With DFT-r2SCAN, we obtain for MoNi3 (space group P63/mmc) a ΔEf of 0.01 eV atom⁻¹.
Calculations on ordered Cs2NaP0.5As0.5 (space group P-6m2) with DFT-PBEsol yield a ΔEf of -0.30 eV atom⁻¹.